{"formula": "gaseous Zr(MeCp)(OMe)", "case": "name: methoxo(methylcyclopentadienyl)zirconium", "xc": "ωB97M-V//ωB97X-D3(BJ)", "remark": "a ground state's spin is unsure", "Zr 5s character of the excess-electron orbital in the relaxed anion [%]": 56, "Zr 4d character of the excess-electron orbital in the relaxed anion [%]": 32, "proportion of the additional electron's orbital in the relaxed negative ion not described by the free atoms' occupied shells [%]": 9, "rms radius of the anion orbital holding the extra electron after geometry relaxation [angstrom]": 2.7}
{"formula": "2-atom Cu nanocluster on the Si(100)-(2×1) surface whose dimer atoms are each terminated by one Cl", "case": "lowest-energy structure found, unreacted with the surface", "xc": "PBEsol", "remark": "the same calculation in r2SCAN+rVV10 missed its lab check; an atom lies within the surface; rests on an intact structure that is metastable against reacting with the surface; a cluster changed between flat and heaped in this method", "per-atom dissociation energy of the supported cluster into isolated adatoms [eV]": 0.17, "energy to remove one atom from the cluster as an isolated adatom [eV]": 0.34, "formation energy per atom with respect to bulk metal [eV]": 1.41, "Eb = (E_slab + n E_atom − E_cluster/slab)/n [eV]": 2.66}
{"formula": "clean (110) facet of W", "case": "MoCl5 adsorbed on a full inhibitor layer of p-toluidine (bound by toluidine → C7H8N* + ½ H2; 2.0 per nm²), surface cell area 1.48 nm²", "xc": "transition-state theory on rev-vdW-DF2//r2SCAN+rVV10", "remark": "not checked against measurements; each molecule is taken to wait as the bound ion; the adsorbed precursor is ionized, so this holds only at about one per cell; with estimated vibrations", "Arrhenius parameter Ea of molecular desorption at 400 °C [eV]": 2.38, "decadic logarithm of the molecular desorption rate constant in s⁻¹ at 250 °C": -6.1, "decadic logarithm of the molecular desorption rate constant in s⁻¹ at 400 °C": -1.0, "decadic logarithm of the molecular desorption rate constant in s⁻¹ at 550 °C": 2.3}
{"formula": "initially bare NiAl(110), after adsorbing 8.7 H per nm²", "case": "0.92 nm² cell", "xc": "r2SCAN+rVV10", "mean net atomic charge (Bader) before modification, surface Ni that gains 2 added H neighbors [e]": -1.81, "avg. Bader partial charge, surface Ni carrying 2 added H, after modification [e]": -1.32, "average initial length of the Ni–Al back bonds left unbroken by the modification, for surface Ni atoms that bond to 2 added H [angstrom]": 2.448, "average length of the unbroken Ni–Al back bonds after surface modification, for surface Ni atoms with 2 added H attached [angstrom]": 2.479}
{"formula": "bare (-111) surface of monoclinic HfO2", "case": "Mo atom (bonded to 6 C) of intact adsorbed Mo(CO)6, coverage = 0.76/nm2", "xc": "HSE06 ΔSCF on r2SCAN+rVV10 geometries", "remark": "not checked against measurements; less sure for a transition metal in a compound", "core-level Mo 3d5/2 binding-energy shift (relative to Mo bonded to 6 C in gaseous hexacarbonylmolybdenum) [eV]": -1.63}
{"formula": "Mn-doped, O-deficient tetragonal HfO2 (P42/nmc) with Mn on 6.25% of cation sites and compensating vacancies on 3.12% of O sites", "case": "fully relaxed Hf30Mn2O62 supercell, one special quasi-random structure", "xc": "r2SCAN", "remark": "the same calculation in r2SCAN+rVV10 missed its lab check; the tetragonal cell is distorted, and is tetragonal only on average", "mean strain-clamped static permittivity, electronic plus ionic": 29.1, "minimum principal static dielectric constant (clamped, constant strain)": 23.1, "intermediate principal value of the clamped static dielectric tensor": 28.0, "highest principal static relative permittivity at constant strain": 36.3}
{"formula": "gas-phase silylation Rh(EtCp)(CO)2 + SiH4 → Rh(SiH3)(CO)2 + EtCpH", "case": "EtCpH: 1-ethylcyclopentadiene", "xc": "ωB97X-D3(BJ)", "d(Rh–Si) of the new bond in the first product [angstrom]": 2.29, "Mayer bond order of the new Rh-Si bond in the first product": 1.06, "Hirshfeld atomic charge of rhodium in product 1 [e]": 0.07, "new H–C bond length in the second product [angstrom]": 1.11, "Mayer bond order of the new H-C bond in the second product": 0.92}
{"formula": "amorphous 2:1:2 indium-gallium-zinc oxide", "case": "In atom (neighbours O at 2.11, 2.14, 2.15 and 2.30 Å; nearest metal Ga at 2.97 Å; 1.7 Å from the defect) with the most spin in its sphere at an O vacancy (charge +1; the missing O was bonded to 2 In and 1 Ga; nearest metals In at 1.7 Å, In at 2.1 Å, Ga at 2.1 Å, Ga at 3.2 Å and Zn at 3.4 Å)", "xc": "HSE06 on r2SCAN geometries", "remark": "a learned potential made the glass; it may ionize in a larger cell; this form is never the stable one in HSE06", "Ns↑ − Ns↓ in the atom's PAW sphere [electrons]": 0.095, "atomic p spin population (PAW sphere) [electrons]": 0.058, "atomic d spin population ρd within the PAW radius [electrons]": 0.010}
{"formula": "a 5-atom Rh cluster on bare β-Si3N4(0001)", "case": "unreacted with the surface", "xc": "PBEsol", "remark": "the same calculation in r2SCAN+rVV10 missed its lab check; the surface is metastable, as it has a lower form; the flat form isn't level", "energy of the heaped or upright form less the flat-lying form [eV]": 1.02}
{"formula": "CFI2⁻(g) → CI2⁻(g) + F(g)", "xc": "ωB97M-V//ωB97X-D3(BJ)", "remark": "not checked against measurements", "E_diss at 0 K [eV]": 4.64}
{"formula": "In–Sb hydrolysis (cluster: InCl2(H2O)-SbH2, model for: InSb, reagent and solvent: water)", "case": "extra explicit H2O: 3, medium: pure water, reaction: hydrolysis", "xc": "LC-ωPBE-D3(BJ)/SMD//B3LYP-D4", "remark": "this method missed its lab check; the metal has fewer neighbors than in many solids, so may react far more easily than its film; the metal may hold too few waters; ωB97M-V's barriers on metals are below measured ones", "Gibbs free energy barrier at 25 °C (largest rise from the reactants or any preceding minimum) [kJ mol⁻¹]": 100.7, "log10 of the Eyring rate constant per bond (s⁻¹) in pure water at 25 °C": -4.9}
{"formula": "amorphous InGaZnO4 of low density (4.75 g/cm³)", "case": "Ga atom (bonded to 4 O; 3.88 Å from the defect) at an O vacancy (charge 0; the missing O was bonded to 1 In, 2 Ga and 1 Zn; nearest metals Ga at 1.6 Å, In at 2.1 Å, Ga at 2.2 Å, Zn at 2.5 Å and Ga at 2.9 Å)", "xc": "r2SCAN", "remark": "not checked against measurements; a learned potential made the glass; with the core hole its sign may differ", "initial-state contribution to the Ga 1s binding energy shift from the average over Ga atoms in the defect-free film [eV]": -0.25, "initial-state Ga 1s core-level shift (CLS) from the same atom's binding energy in the pristine structure [eV]": -0.15}